Simulation summary

[r2SCAN] Ag2 Mg1 S4 Si1 in I-42m, tetragonal, neutral magnesium-on-silicon antisite, 32-atom supercell, referenced to the pure elements: formation enthalpy = 0.9 eV
[PET-OMat-S (machine-learned potential)] Sc-Pd-Cu-In compound Sc4Pd2CuIn in R-3m, rhombohedral, neutral indium-on-palladium antisite, 32-atom supercell, referenced to the pure elements: formation enthalpy = 0.9 eV